Computed values

amorphous indium gallium zinc oxide with an atomic ratio of In:Ga:Zn = 2:1:1, In atom (bonded to 6 O; 3.97 Å from the defect) at interstitial H (charge -1; as H on metal; nearest metals Zn at 1.6 Å, In at 2.0 Å, In at 2.4 Å, Zn at 2.8 Å and Ga at 3.7 Å)
functional: HSE06 on r2SCAN geometries
remark: such values missed their lab check, which had only other elements; a learned potential made the glass; usually not the lowest form at this charge; includes a lasting rearrangement of the glass
¹¹⁵In C_Q: -86 MHz

InGaZnO4 (amorphous, low density, 4.75 g/cm³), In atom (with a share of the trapped electrons; neighbours O at 2.12, 2.17, 2.20 and 2.57 Å; nearest metal Ga at 2.95 Å; 1.68 Å from the defect) at an O vacancy (charge 0; the missing O was bonded to 1 In, 1 Ga and 1 Zn; nearest metals In at 1.7 Å, Ga at 1.7 Å, Zn at 2.4 Å, Ga at 3.0 Å and Zn at 3.7 Å)
functional: DFT-r2SCAN
remark: such values missed their lab check, which had only other elements; a learned potential made the glass
¹¹⁵In C_Q: -248 MHz
quadrupolar asymmetry: 0.35

a-In-Ga-O (cation ratio In:Ga = 3:1), In atom (bonded to 5 O; 3.00 Å from the defect) at interstitial H (charge -1; as H on metal; nearest metals In at 1.8 Å, In at 2.0 Å, Ga at 2.8 Å, In at 3.0 Å and Ga at 3.7 Å)
functional: LAK on r2SCAN geometries
remark: such values missed their lab check, which had only other elements; a learned potential made the glass; usually not the lowest form at this charge
¹¹⁵In C_Q: 302 MHz

a-In-Zn-O (cation ratio In:Zn = 1:3), In atom (bonded to 5 O at 2.07 to 2.16 Å), defect-free quenched configuration #2
functional: r2SCAN with semicore states
remark: such values missed their lab check, which had only other elements; a learned potential made the glass
¹¹⁵In C_Q: 112 MHz